Computed values

Within r²SCAN, an Au4C6Ta3Ti6(0001) slab (R-3m) is found to have a workfunction of 3.87 eV.

Within r²SCAN, MgTi4C3N2 (R-3m) is found to have a density of 4.64 g/cm^3, an energy relative to competing phases of 29 meV per atom, a cohesive energy Ec of 6.49 eV per atom and a DOS at the Fermi level of 0.11 per eV per atom.

Within r2SCAN+U, MoO2Sc (C2/c) is found to have a highest magnetic moment on any atom of 2.13 Bohr magnetons, a magnetisation μ0M of 0.00 T and a lowest energy among non-FM spin configurations, referenced to FM of -567 meV per magnetic atom.

CdAl2Te4 (Pc) was studied in HSE06 with spin-orbit coupling where it matters, averaged at 300 K, over all directions, where its average hole effective mass (HSE06) equals 0.72 m_e.

Within PBEsol, BGa4Ni12 (P4/mmm) is found to have a shear modulus of 76 GPa and a modulus of elasticity of 204 GPa.

Within r2SCAN+U, lithium molybdate (I-42d) is found to have a shear modulus of 23 GPa and a modulus of elasticity of 60 GPa.

Ba2N2Th (R-3m) was studied in r2SCAN+U, where its calculated E_gap equals 0.00 eV.

Within r²SCAN, Ir4KO24Sr7Ta4 (P-1) is found to have a cell volume per atom of 12.6 Å^3/atom.